DFT results

Crystal & Symmetry & Functional & Result \\
\hline
KNaCeSe3 & P2_1/m & r2SCAN+rVV10 & electron effective mass along b 22 m_e \\
C11H12N4O7S & P1 & r2SCAN+rVV10 & electron effective mass along an axis tilted 3 degrees from [110] 6.5 m_e; electron effective mass along an axis tilted 22 degrees from [1−10] 10 m_e \\
apatite-type Ba5(AsO4)3Cl & - & r²SCAN & effective mass of electrons in the (001) plane 0.45 m_e; electron mass parallel to the c-axis 0.51 m_e \\
Mg2VN3 & C2/c & r²SCAN & electron effective mass along an axis tilted 10 degrees from [10−1] 0.65 m_e; electron effective mass along an axis tilted 22 degrees from [101] 1.4 m_e; electron effective mass along b 3.1 m_e \\
InPaGe2O8 & I-4m2 & r²SCAN & effective mass of electrons in the (001) plane 3.0 m_e; electron mass parallel to the c-axis 17 m_e \\
Ca7IrN6 & Ibam & r²SCAN & m_e* along a 2.1 m_e; electron effective mass along b 5.1 m_e \\
CsLiIn2Br8 & R32 & r2SCAN+rVV10 & effective mass of electrons in the (001) plane 0.45 m_e; electron mass parallel to the c-axis 0.67 m_e \\
Cu2FeCl6 & P-1 & r2SCAN+U+rVV10 & m_e* at 11° from c 5.3 m_e; electron effective mass along an axis tilted 28 degrees from [11−1] 16 m_e; electron effective mass along an axis tilted 9 degrees from [1−10] 33 m_e \\
SrAmTiO4 & I4mm & r2SCAN+U & effective mass of electrons in the (001) plane 1.3 m_e \\
Tl2LaP2S7 & C2/m & r2SCAN+rVV10 & electron effective mass along b 0.71 m_e; electron effective mass at 5° from the normal to the ab plane 1.4 m_e; electron m* at 5° relative to the a axis 3.4 m_e \\
PbIn2I8 & C2/m & r2SCAN+rVV10 & m_e* along a 0.34 m_e; electron effective mass along b 0.42 m_e; electron effective mass perpendicular to the ab plane 3.9 m_e \\
Li8OsO6 & P-1 & r²SCAN & m_e* at 5° from c 8.4 m_e; conduction-band effective mass at 6° to the b direction 26 m_e \\
LiVMoF6 & P-31c & r2SCAN+U & effective mass of electrons in the (001) plane 6.8 m_e; electron mass parallel to the c-axis 3.1 m_e \\
Ac2O2(CO3) & Cmcm & r²SCAN & electron effective mass along b 0.47 m_e; m_e* along a 0.51 m_e; electron mass parallel to the c-axis 0.63 m_e \\
NaZn(OH)3·3H2O & P-1 & r2SCAN+rVV10 & electron m* at 5° relative to the a axis 0.46 m_e; electron effective mass at 9° from the normal to the ac plane 0.55 m_e; m_e* at 11° from c 0.56 m_e \\
K3ScCr2Se6 & C2/m & r²SCAN & electron m* at 13° relative to the a axis 1.3 m_e; electron effective mass along b 1.8 m_e; electron effective mass at 13° from the normal to the ab plane 3.3 m_e \\
SbO(AsO4) & P2_12_12_1 & r²SCAN & m_e* along a 0.40 m_e; electron mass parallel to the c-axis 0.43 m_e; electron effective mass along b 0.48 m_e \\
CsBaScBr6 & P-31c & r2SCAN+rVV10 & effective mass of electrons in the (001) plane 44 m_e; electron mass parallel to the c-axis 21 m_e \\
Co3TiO8 & P6_3mc & r2SCAN+U & effective mass of electrons in the (001) plane 39 m_e; electron mass parallel to the c-axis 17 m_e \\
Ruddlesden–Popper Ca3Mn2O7 & Cmc2_1 & r2SCAN+U & electron effective mass along b 0.35 m_e; electron mass parallel to the c-axis 0.37 m_e \\
NaTiF4 & Pbcn & r2SCAN+U & electron effective mass along b 31 m_e; m_e* along a 36 m_e \\
CaMoN2 & P6_3/mmc & r²SCAN & effective mass of electrons in the (001) plane 0.36 m_e \\
C30H24N10O2 & P-1 & r2SCAN+rVV10 & electron effective mass along an axis tilted 4 degrees from [110] 2.5 m_e; [1−10]-direction electron mass 5.9 m_e; electron effective mass at 2° from the normal to the ab plane 27 m_e \\
Cs4KCr3Cl12 & I4/mmm & r2SCAN+U+rVV10 & effective mass of electrons in the (001) plane 1.3 m_e; electron mass parallel to the c-axis 0.44 m_e \\